r2SCAN + T-matrix and Boltzmann transport predicts that a substitutional Zn impurity at the Si site in 4H-SiC (4H phase, 1×10²⁰ cm⁻³ defects on Si h sites, charge state -2, without free-carrier scattering) (remark: this method missed its lab check on dopants that give free carriers) has an average phonon-defect scattering rate at 2 THz due to the mass difference only of 0.14 ns⁻¹, an average phonon-defect scattering rate at 3 THz due to the mass difference only of 0.85 ns⁻¹, an average phonon-defect scattering rate at 4 THz due to the mass difference only of 3.6 ns⁻¹, an average phonon-defect scattering rate at 6 THz due to the mass difference only of 56 ns⁻¹, an average phonon-defect scattering rate at 8 THz due to the mass difference only of 130 ns⁻¹ and an average phonon-defect scattering rate at 12 THz due to the mass difference only of 53 ns⁻¹.
HSE06 (partly with r2SCAN force constants) + T-matrix and Boltzmann transport gives a substitutional Fe impurity at the Ga site in beta-Ga$_2$O$_3$ (C2/m) (octahedral Ga site, charge +2, 3 unpaired electrons, no free-carrier scattering, 1e20 defects/cm³) (remark: the same calculation in r2SCAN missed its lab check on dopants that give free carriers; leaves out scattering by the defect's spin or reorientation; the change in the bonds probably reaches beyond the atoms calculated) an average phonon-defect scattering rate at 1.5 THz due to the mass difference only of 0.016 ns⁻¹, an average phonon-defect scattering rate at 2 THz due to the mass difference only of 0.062 ns⁻¹, an average phonon-defect scattering rate at 3 THz due to the mass difference only of 0.32 ns⁻¹, an average phonon-defect scattering rate at 4 THz due to the mass difference only of 2.8 ns⁻¹ and an average phonon-defect scattering rate at 6 THz due to the mass difference only of 5.0 ns⁻¹.
PBEsol (partly with r2SCAN force constants) + T-matrix and Boltzmann transport gives Ni at a substitutional site in diamond (C) (1 × 10^20 defects per cm^3, each with charge -1 and 3 unpaired electrons, no phonon scattering by free carriers) (remark: the same calculation in r2SCAN missed its lab check on dopants that give free carriers; leaves out scattering by the defect's spin or reorientation; from a small supercell, whose images affect the defect strongly) an average phonon-defect scattering rate at 4 THz due to the mass difference only of 0.88 ns⁻¹, an average phonon-defect scattering rate at 6 THz due to the mass difference only of 6.8 ns⁻¹, an average phonon-defect scattering rate at 8 THz due to the mass difference only of 48 ns⁻¹, an average phonon-defect scattering rate at 12 THz due to the mass difference only of 310 ns⁻¹, an average phonon-defect scattering rate at 16 THz due to the mass difference only of 81 ns⁻¹ and an average phonon-defect scattering rate at 24 THz due to the mass difference only of 77 ns⁻¹.
HSE06 (partly with r2SCAN force constants) + T-matrix and Boltzmann transport predicts that a substitutional O impurity at the P site in GaP (charge state -1, free-carrier scattering neglected, defect concentration 1 × 10²⁰ cm⁻³) (remark: the same calculation in r2SCAN missed its lab check on dopants that give free carriers; from a small supercell, whose images affect the defect strongly) has an average phonon-defect scattering rate at 0.5 THz due to the mass difference only of 0.00040 ns⁻¹, an average phonon-defect scattering rate at 1 THz due to the mass difference only of 0.0067 ns⁻¹, an average phonon-defect scattering rate at 1.5 THz due to the mass difference only of 0.038 ns⁻¹, an average phonon-defect scattering rate at 2 THz due to the mass difference only of 0.14 ns⁻¹ and an average phonon-defect scattering rate at 3 THz due to the mass difference only of 1.4 ns⁻¹.